Computed values

| compound | symmetry | case | functional | formation energy E_f [eV] |
|---|---|---|---|---|
| La6SnO12 | R-3 | neutral O vacancy (next to 1 Sn), 38-atom cell, from the pure elements | DFT-PBEsol | -0.30 |
| orthorhombic Hf-Mn-Zn compound Hf6MnZn5 | #71 | neutral Hf vacancy (VHf) (next to 6 Hf, 1 Mn and 7 Zn), 24-atom cell, chemical potentials of the pure elements | DFT-r2SCAN | 2.24 |